DFT results

indium iron nickel oxide InFeNiO4 (space group R3m) by MACE-MPA-0 (machine-learned potential) -> arithmetic mean of the Voigt and Reuss shear moduli 50.11 GPa, Hill-averaged Young's modulus 134.2 GPa, C11 192.7 GPa, C12 116.9 GPa, C13 105.1 GPa, C33 214.9 GPa
Ba2SrHf3O9 (space group P4/mmm) by SevenNet-0 (machine-learned potential) -> arithmetic mean of the Voigt and Reuss shear moduli 96.85 GPa, Hill-averaged Young's modulus 242.8 GPa, polycrystalline Poisson's ratio ν (Hill average) 0.253, speed of sound (longitudinal, polycrystalline) 6.095 km s⁻¹, transverse acoustic velocity v_T in polycrystalline form 3.504 km s⁻¹, θ_D^el 473.8 K
In8SSe7 (space group P3m1) by MACE-MPA-0+D3(BJ) (machine-learned potential) -> arithmetic mean of the Voigt and Reuss shear moduli 15.14 GPa, Hill-averaged Young's modulus 38.41 GPa, C11 67.77 GPa, C12 26.19 GPa, C13 9.77 GPa, C33 38.11 GPa
Be-Pt compound Be5Pt (space group F-43m) by CHGNet 0.3.0 (machine-learned potential) -> arithmetic mean of the Voigt and Reuss shear moduli 46.74 GPa, Hill-averaged Young's modulus 127.5 GPa, C11 209.0 GPa, C12 128.9 GPa, C44 51.81 GPa, polycrystalline Poisson's ratio ν (Hill average) 0.363